β-Si₃N₄(0001) surface with 6.0 NH₂ and 6.0 NH groups per nm², surface N atom (bonded to 3 H and Si; donating an H bond to Cl, donating an H bond to N; level with the adsorbate-free surface's top heavy atom) beside reacted HCl (split into Cl (with no bond to the surface) and H (on N)), surface coverage 0.67 nm⁻²
functional: r2SCAN on r2SCAN+rVV10 geometries
remark: other products may be lower
ground-state Bader charge of N: -1.50 e
Bader charge on N in the core-hole state, including the charge of the hole: -1.43 e